Computed values

- orthorhombic GeNi8Si2 (Immm, orthorhombic): r2SCAN interband imaginary permittivity ε″ at 3 eV 8.4, interband imaginary permittivity ε″ at 5 eV 7.6
- tetragonal As2InPd7 (I4/mmm, tetragonal): r2SCAN 4d orbital population per Pd atom (occupied states) 9.2, palladium 4d band centre (filled states only, Fermi level at zero) -3.19 eV, 5s orbital population per In atom (occupied states) 1.2, indium 5s band centre (filled states only, Fermi level at zero) -6.16 eV, 5p orbital population per In atom (occupied states) 2.0, indium 5p band centre (filled states only, Fermi level at zero) -3.73 eV